Computed values

* bond scission in Ta(HCl)(NH2)* to give Ta(NH2)* and HCl* on the N-terminated ε-TaN(10-11) slab: harmonic transition-state theory on rev-vdW-DF2 (remark: this method missed its lab check on barriers; freeing the products takes more than this barrier; the barrier may be far too high, as the path may not begin at the reactant's lowest pose; a reactant or product has no intact minimum; further bonds break past the saddle) base-10 logarithm of the forward reaction rate constant in s⁻¹ at 200 °C 8.7, base-10 logarithm of the forward reaction rate constant in s⁻¹ at 300 °C 9.3, base-10 logarithm of the forward reaction rate constant in s⁻¹ at 400 °C 9.7
* diamond cubic Si (Fd-3m), substitutional Ta atom, S = 1 center with charge -1, pseudo-T_d symmetry: r2SCAN on HSE06 geometries integrated spin density summed over all Si sites 0.87 electrons, integrated spin density summed over all Ta sites 1.12 electrons
* β-Si3N4(0001) with 6.0 OH and 6.0 NH per nm², etch step (*N)2(*NH)SiF + HF(g) + H2O(g) → (*N)2SiF2···*NH2 + H2O(g) (HF adding across the Si-N back bond (to *NH), with H2O as the proton's relay), 1.50 nm² cell: transition-state theory on HSE06-D3(BJ)//r2SCAN+rVV10 (remark: r2SCAN+rVV10 missed its lab check on barriers; a higher saddle may lie on the way; a lower path may exist; the surface is metastable, as it has a lower form) common logarithm of the rate coefficient in s⁻¹ for crossing the barrier from the adsorbed state at 25 °C -19.0, common logarithm of the rate coefficient in s⁻¹ for crossing the barrier from the adsorbed state at 250 °C -6.3, common logarithm of the rate coefficient in s⁻¹ for crossing the barrier from the adsorbed state at 600 °C 0.4
* 4H-CSi, complex of O incorporated on the C sublattice and O incorporated on the C sublattice, 4H polytype, charge -1, spin 1/2, on the hexagonal site of C and the hexagonal site of C, about C1 symmetry, nucleus: C with 4 Si at 1.86 to 1.94 Å, 4.68 Å from the atom with the most spin: r2SCAN on HSE06 geometries Voronoi spin population of the atom 0.025 electrons